Task: estimate the DFT-r2SCAN result for an O atom (bonded to 1 In and 2 Ga; 2.80 Å from the defect) at an O vacancy (charge 0; the missing O was bonded to 2 Ga and 1 Zn; nearest metals Ga at 1.6 Å, Ga at 1.6 Å, Zn at 2.0 Å, Zn at 3.8 Å and In at 3.8 Å) in amorphous InGaZnO₄ (remark: not checked against measurements; a learned potential made the glass; with the core hole its sign may differ).
Answer: initial-state O 1s binding-energy shift (relative to its element's mean in the defect-free film) 0.34 eV and initial-state O 1s binding-energy shift (relative to the same atom without the defect) 0.03 eV